DFT results

compound; case; method; remark; desorption energy of the volatile etch product [eV]
surface-fluorinated α-Al2O3(0001), 10.2 F nm⁻²; reaction Al(CH3COO)2* + F* → Al vacancy + AlF(CH3COO)2(g) at a top Al atom (originally bonded to 3 F and 3 O), in a rebuilt form of the surface, 1.37 nm² cell; RPBE//r2SCAN+rVV10; "not checked against measurements; the surface has many rebuilt forms, and lower ones may exist"; 3.46